Calculated properties

1. NdCoSi (neodymium cobalt silicide) (P4/nmm, #129): r²SCAN non-4f contribution to the total magnetic moment 0.00 μB per formula unit